We ran r2SCAN on Au2Sn (101) (space group I4/mmm) (thickness t = 17.0 Å) and found that its surface formation energy is 0.58 J m⁻².

We ran PBEsol on the (10-10) surface of Ba6PtNi (space group P-31c) (13.2 Å film) and found that its WF is 2.39 eV.

When Nb3Ge2 (100) (space group P4/mbm) (thickness t = 13.6 Å) is calculated with r2SCAN+D3(BJ), the surface formation energy is 2.63 J m⁻².

When a neutral S vacancy (site 1 of 2) in Pb4S2SeTe (space group Pm) (32-atom cell) is calculated with vdW-DF-C09, the calculated max. energy gap near E_F is 0.214 eV and the calculated gap between the highest occupied and lowest unoccupied levels is 0.214 eV.